Simulation summary

With r²SCAN+rVV10, we obtain for zinc blende AlN co-doped with 8.33% B and 8.33% La on the cation sites (relaxed lattice parameters and positions (zero stress), one Al₄₀B₄La₄N₄₈ SQS, no configurational averaging) an effective number of nearest neighbors of Al of 3.9, a d_mean(Al), bond length of 1.899 angstrom, an effective number of nearest neighbors of La of 4.0, a d_mean(La), bond length of 2.304 angstrom, an effective number of nearest neighbors of B of 3.1 and a d_mean(B), bond length of 1.565 angstrom.
Calculations on a single iron adatom at an A-type step, with its square microfacet, on Re(0001) with transition-state theory on r²SCAN+rVV10 (remark: this method missed its lab check on barriers) yield a hop frequency per pathway along the bottom of the step at 25 °C of 80 s⁻¹, a hop frequency per pathway along the bottom of the step at 100 °C of 12000 s⁻¹, a hop frequency per pathway along the bottom of the step at 250 °C of 3.4e+06 s⁻¹ and a hop frequency per pathway along the bottom of the step at 400 °C of 7.9e+07 s⁻¹.
Calculations on the gas-phase ligand exchange Ru(acac)2(CO)2 + SiH2I2 → Ru(acac)I(CO)2 + SiH2IOC(CH3)(CHC(CH3)(O)) (acac: acetylacetonate) with PBE0-D3(BJ)//ωB97X-D3(BJ) (remark: not checked against measurements) yield an enthalpy change from reactants to products at 298 K of 25.7 kJ/mol.
Calculations on Ti substituting for Si neighboring Mg substituting for Si in 4H-SiC (4H polytype, charge 0, spin 1, on the quasi-cubic site of Si and the quasi-cubic site of Si, about C1 symmetry, nucleus: C with 3 Si at 1.84 to 1.87 Å and 1 Mg at 2.14 Å, 3.5 Å from the atom with the most spin) with DD-PBE0 on HSE06 geometries (remark: the ground state is unsure) yield a ¹³C Fermi contact term a of 15.4 MHz, a dipolar part of the ¹³C hyperfine interaction, (A∥ − A_iso)/2 of 19.9 MHz and an integrated spin magnetization in the atom's Voronoi volume of 0.421 electrons.
With RPBE//rev-vdW-DF2, we obtain for the reaction CHCHCH* → C2H2* + CH* on Rh(100) an energy barrier for the surface reaction from the adsorbed initial state of 0.97 eV.
Calculations on the H₃PO₄-induced splitting of the Si–N bond in a water-solvated silicon nitride cluster (Si(NH₂)₃-NH₂) (no further explicit solvent waters, etchant at 1 M, associative alternative path, not the lowest located) with PBE0-D3(BJ)/SMD//B3LYP-D4 (remark: this method missed its lab check; ωB97M-V's Si-N barriers are far below those from measured etch rates) yield a ΔG‡ at 25 °C (maximum rise in G from the reactants or any prior minimum) of 38.1 kJ/mol.
Calculations on the reaction [WO₄]²⁻ + C₄H₆O₅ ⇌ [WO₂(C₄H₃O₅)(OH)]²⁻ + H₂O in aqueous solution (ligand, in any protonation state: L-malate) with ωB97M-V/SMD//B3LYP-D4 with no outer waters (remark: not checked against measurements, and ωB97M-V/SMD's mean absolute error on binding constants is 9.3 log units) yield a log K at 25 °C of 14.8 and a standard Gibbs free energy of reaction at 25 °C of -84.8 kJ/mol.
Calculations on a Zn atom (bonded to 4 O; 2.47 Å from the defect) at interstitial H (charge +1; as a hydroxyl; nearest metals Zn at 2.3 Å, Zn at 2.4 Å, Zn at 2.5 Å, Zn at 2.6 Å and Zn at 3.1 Å) in amorphous In-Zn-O with In:Zn = 1:5 with LAK on r²SCAN geometries (remark: such values missed their lab check; a learned potential made the glass; the sign means little, as η is near 1) yield a ⁶⁷Zn quadrupole coupling C_Q (eQV_zz/h) of -12.4 MHz.
Calculations on a Zn atom (neighbours O at 1.93, 2.02 and 2.05 Å; H at 1.59 Å; nearest metal In at 2.82 Å; 1.59 Å from the defect) at an O vacancy holding two H (charge 0; as two H on metals; the missing O was bonded to 1 Ga and 3 Zn; nearest metals Zn at 1.9 Å, Zn at 2.0 Å, Zn at 2.5 Å, Ga at 3.2 Å and Zn at 3.3 Å) in amorphous phase of In-Ga-Zn-O with 2:1:3 cation stoichiometry with r2SCAN (remark: not checked against measurements; a learned potential made the glass; with the core hole its sign may differ) yield a Zn 1s binding energy shift without final-state effects, relative to the Zn average in the defect-free film of 0.38 eV and a change in the atom's initial-state Zn 1s binding energy on introducing the defect of 0.63 eV.
Calculations on the band of the O-H stretch of hydrogen-bonded OH bonded to Si (the lower in wavenumber of 2 such; one mode per cell) at the reacting site before the step O-H* + Si(nPr)(OMe)3 → O-Si(OMe)3* + C3H8 on OH-terminated amorphous SiO₂ (4.1 OH nm⁻²) (A_cell = 1.5 nm²) with r²SCAN+rVV10 (remark: such values missed their lab check in r2SCAN+rVV10; one small patch, and a learned potential made the glass) yield a wave number (harmonic) of 3443 cm-1 and a vibrational wavenumber in the harmonic approximation with hydrogen exchanged for deuterium of 2510 cm-1.
With HSE06 on r²SCAN geometries, we obtain for an O atom (bonded to 1 In and 2 Ga; 2.97 Å from the defect) at an O vacancy holding two H (charge 0; as two H on metals; the missing O was bonded to 3 Ga; nearest metals Ga at 1.9 Å, Ga at 2.3 Å, Ga at 2.7 Å, Ga at 3.0 Å and Ga at 3.3 Å) in amorphous In-Ga-O with In:Ga = 1:2 (remark: such values missed their lab check; a learned potential made the glass; includes a lasting rearrangement of the glass) a ¹⁷O quadrupolar coupling constant C_Q of 4.21 MHz.
With harmonic transition-state theory on RPBE//rev-vdW-DF2, we obtain for the reaction Al(CH3)2* → Al(CH3)* + CH3* on Co(0001) a 200 °C forward rate constant, log10(k/s⁻¹) of 11.1, a 300 °C forward rate constant, log10(k/s⁻¹) of 11.3, a 400 °C forward rate constant, log10(k/s⁻¹) of 11.5 and a log10 of the reverse rate constant in s⁻¹ at 300 °C, per site at unit coverages of 8.2.